Computed values

Calculations on aqueous-phase [Ge(C6H4O2)(H2O)] (trigonal pyramidal, singlet, ligand bound by 2 phenolic O; ligand, in any protonation state: catecholate) with ωB97M-V/SMD//B3LYP-D4 with no outer waters yield a WBO(Ge–O, ligand phenolic) of 0.71 and a Ge–O(water) Wiberg bond order of 0.32.